Simulation summary

Compound  System  Method  Remark  Mean nearest-neighbor distance of S [Å]  Shortest nearest-neighbor distance of S [Å]  Longest nearest-neighbor distance of S [Å]  Displacement of S from the lattice site [Å]  Mean nearest-neighbor distance of the replaced atom in the undoped host [Å]
S-doped GaAlAs2 (P-4m2, 3.12% of As sites substituted, 6.8×10²⁰ cm⁻³)  ordered alloy, periodic array of neutral dopants, at the undoped r2SCAN lattice, site symmetry mm2  r²SCAN  not checked against measurements  2.478  2.400  2.557  0.03  2.457